Calculations on the perfect screw dislocation in AlAs (space group F-43m) (Burgers vector 1/2⟨110⟩, line along ⟨110⟩, core structure: glide set, reconstructed with a double period, dipole array with cores 20 Å apart) with HSE06 on r2SCAN geometries (remark: the same calculation in r2SCAN missed its lab check; the lowest core is split in two, so its energy depends on the cell; the structures' cores lie at unlike spacings) yield a core energy relative to the lowest-energy core structure in r2SCAN of 0.058 eV/Å.